PtNiCo6 in No. 225; r²SCAN; largest atomic moment: 2.06 μB; magnetisation: 1.61 T; size of the spin polarisation at Fermi level: 61 %; lead of parallel spins over the best other order: 133.5 meV per magnetic atom
RhCd3O6 in No. 148; r²SCAN; largest atomic moment: 1.15 μB; magnetisation: 0.27 T; lead of parallel spins over the best other order: 20 meV per magnetic atom
BaAg2MnO6 in P-1; r²SCAN; largest atomic moment: 2.50 μB; magnetisation: 0.00 T; lead of parallel spins over the best other order: -3 meV per magnetic atom
AlRuO3 in P21/c; r²SCAN; largest atomic moment: 0.88 μB